Q: What does DFT (r2SCAN) give for Si substituting for Ni at the Σ5 (210)[001] symmetric tilt grain boundary in NiAl with the CsCl structure (one solute per 0.73 nm² of GB, occupying the most loosely packed Ni site) (remark: not checked against measurements)?
A: The segregation energy from a substitutional site in bulk NiAl (negative if bound) is -0.25 eV.